Computed values

r2SCAN meta-GGA run on InGaZnO4 (amorphous, quench rate = 270 K/ps), O atom (bonded to 3 In and 1 Ga; 3.00 Å from the defect) at an O vacancy holding one H (charge +1; as H on metal; the missing O was bonded to 1 In, 1 Ga and 1 Zn; nearest metals Ga at 1.8 Å, Zn at 1.9 Å, In at 2.2 Å, Zn at 3.2 Å and Ga at 3.2 Å) (remark: not checked against measurements; a learned potential made the glass; without the cell's charged background, about 0.2 eV higher per unit of positive charge; with the core hole its sign may differ) finished: initial-state O 1s binding-energy shift (relative to its element's mean in the defect-free film) = 0.46 eV, initial-state O 1s binding-energy shift (relative to the same atom without the defect) = 0.14 eV